Crystal, Space group, Theory, Position of the strongest infrared absorption band [cm⁻¹], Intensity of the strongest IR band [km/mol], Infrared intensity sum [km/mol], Highest polar longitudinal optical phonon frequency [cm⁻¹]
orthorhombic Cd3BeO4, "Pmn2_1, no. 31", r²SCAN, 607, 958, 5172, 763